DFT results

formula  symmetry  case  theory  remark  result  lab value
rhombohedral potassium iridium sulfide KIrS$_{2}$  R$\bar{3}$m  -  r²SCAN  -  electronic density of states near the Fermi level (within about 0.2 eV) 0.182 states/eV per atom; average v$_{F}$ 2.073 10⁵ m/s  -
YTaGa  P4/nmm  -  r²SCAN  -  e-ph resistivity at 300 K (I ∥ ab) 17.06 uOhm cm; c-axis electron-phonon resistivity at 300 K 267.8 uOhm cm; electron-phonon coupling constant λ 0.225; electron mean free path at 300 K 9.215 nm  -
orthorhombic cadmium zirconium oxide Cd$_{2}$ZrO$_{4}$  Pbam  -  r²SCAN  -  volume 13.1 A^3/atom  -
tetragonal Ba$_{2}$ScO$_{3}$F  P4/nmm  -  SevenNet-l3i5 (machine-learned potential)  without LO-TO splitting  top zone-centre optical mode 576 1/cm  -
tetragonal Ta$_{2}$Pd intermetallic  I4/mmm  -  PBEsol  doubtful: the cell is unstable against strain in DFT  elastic tensor component C$_{11}$ 335.7 GPa; elastic tensor component C$_{12}$ 152.1 GPa; elastic tensor component C$_{13}$ 160.9 GPa; elastic tensor component C$_{33}$ 362.4 GPa; elastic tensor component C$_{44}$ 73.77 GPa  -
hexagonal CuYIn intermetallic  P6$_{3}$/mmc  -  PBEsol  without LO-TO splitting  top zone-centre optical mode 195 1/cm  -
tetragonal TiNbWAl intermetallic  I4/mmm  -  HSE06  -  formation energy -0.26 eV atom⁻¹  -
monoclinic cesium potassium cobalt selenide Cs$_{2}$KCo$_{3}$Se$_{6}$  C2/m  -  B1WC  -  calculated minimum direct band gap 1.884 eV  -
cubic beryllium oxide BeO$_{2}$  Pa$\bar{3}$  -  LDA  -  polycrystalline Poisson's ratio ν (Hill average) 0.185; polycrystalline longitudinal elastic wave velocity v$_{l}$ 11.48 km/s; transverse elastic wave velocity in the polycrystal 7.143 km/s; elastic Debye temperature θ$_{D}$ 1271 K  -
BaPdO3  R-3  -  PET-OMat-S (machine-learned potential)  -  elastic tensor component C$_{44}$ 39.43 GPa; polycrystalline Poisson's ratio ν (Hill average) 0.377; polycrystalline longitudinal elastic wave velocity v$_{l}$ 4.442 km/s; transverse elastic wave velocity in the polycrystal 1.975 km/s; elastic Debye temperature θ$_{D}$ 263.9 K  -
2H delafossite YCuO$_{2}$  -  shear strain of +2.4% between the [11$\bar{2}$0] and [1$\bar{1}$00] directions  PBEsol  -  lowest zone-centre optic mode frequency (negative when imaginary) 37.41 1/cm; average electronic part of the relative permittivity 5.068; polarization-averaged long-wavelength refractive index 2.251  -
tetragonal CoCu$_{2}$In intermetallic  P4/mmm  using the PdCu$_{2}$In cell parameters  PBEsol+SOC  -  net magnetization 0.16 μ_B/atom  -
tetragonal barium gold phosphide BaAu$_{2}$P$_{4}$  I4/mmm  -  PBEsol  -  bulk resistivity at room temperature 162.8 uOhm cm  -
orthorhombic Ca$_{2}$PF  Pmmn  -  evGW0@r2SCAN  -  calculated bandgap energy 2.64 eV  -
orthorhombic hafnium oxide HfO$_{2}$  Pca2$_{1}$  -1% uniaxial deformation along [010]  r²SCAN  -  longest Hf bond length in the first coordination shell 2.234 Å; average transverse strain 0.283 %  -
InAl4P5  R3m  at 4.5 GPa  HSE06  -  volume change -4.653 %  -
SrTiF5  C2/c  at 3 GPa  PBEsol+DMFT  -  largest long-lived d-shell local moment in the paramagnetic state 0.982 Bohr magnetons; largest equal-time local magnetic moment of any d shell 1.218 Bohr magnetons  -
orthorhombic barium calcium sulfide BaCa$_{2}$S$_{3}$  Immm  -  PBEsol  -  lowest zone-centre optic mode frequency (negative when imaginary) 88.20 1/cm; average electronic part of the relative permittivity 5.171; polarization-averaged long-wavelength refractive index 2.274  -
Rb2CsNbO4  I-42m  -  sX-LDA  -  volume 23.3 A^3/atom  -
rhombohedral YAuSTe  R$\bar{3}$m  -  r2SCAN+D3(BJ)  without LO-TO splitting  top zone-centre optical mode 292 1/cm  -
wolframite-type ScTaO$_{4}$  -  +2% uniaxial deformation along [100]  r²SCAN  -  calculated minimum direct band gap 4.618 eV  -
tetragonal silver zinc vanadium oxide AgZnVO$_{4}$  I$\bar{4}$  -  LDA  without LO-TO splitting  top zone-centre optical mode 846 1/cm  -
cubic Cs$_{3}$TeO$_{4}$F  P$\bar{4}$3m  +1.5% (111) biaxial strain  r²SCAN  -  lowest zone-centre optic mode frequency (negative when imaginary) 27.50 1/cm; average electronic part of the relative permittivity 2.432; polarization-averaged long-wavelength refractive index 1.560; birefringence (n$_{e}$ − n$_{o}$) 0.001  -
trigonal strontium lanthanum silver silicide SrLaAg$_{2}$Si$_{2}$  P$\bar{3}$m1  using the SrLaAg$_{2}$Ge$_{2}$ cell parameters  r²SCAN  -  lowest zone-centre optic mode frequency (negative when imaginary) 77.03 1/cm  -
hexagonal titanium sulfide Ti$_{2}$S  P6$_{3}$/mmc  -  PBEsol  -  electronic density of states near the Fermi level (within about 0.2 eV) 0.676 states/eV per atom  -
tetragonal Ga$_{4}$NP$_{3}$  P$\bar{4}$m2  -  HSE06  -  calculated bandgap energy 1.37 eV  -
LaNi3Cu2  P6/mmm  +2.4% biaxial strain in the (0001) plane, other dimensions held  optB88-vdW  -  electronic density of states near the Fermi level (within about 0.2 eV) 0.617 states/eV per atom; strain energy 13.15 meV per atom; ⟨σ$_{∥}$⟩ (tension positive) 5.854 GPa  -
orthorhombic HfRhPt intermetallic  Imm2  using the TaRhPt cell parameters  PBEsol  -  bulk resistivity at room temperature 21.9 uOhm cm  -
Si3Ge11  R3m  -  r²SCAN  -  lowest zone-centre optic mode frequency (negative when imaginary) 41.56 1/cm; orientation-averaged phonon thermal conductivity at 300 K 41.69 W m-1 K-1; κ$_{ph}$(300 K) perpendicular to the c axis 47.31 W m-1 K-1; lattice thermal conductivity κ$_{L}$ along c at 300 K 30.45 W m-1 K-1; orientation-averaged phonon thermal conductivity at 300 K for isotopically pure material 48.44 W m-1 K-1  -
tetragonal CaMgPd$_{6}$ intermetallic  P4/mmm  -  SOGGA  -  formation energy -0.42 eV atom⁻¹  -
cubic magnesium cobalt antimonide MgCoSb  F$\bar{4}$3m  -  HSE06  -  formation energy 0.01 eV atom⁻¹  -
monoclinic zirconium selenide ZrSe$_{3}$  P2$_{1}$/m  -  rVV10  -  calculated bandgap energy 0.16 eV  optical gap = 1.25 eV (ZrSe3 type)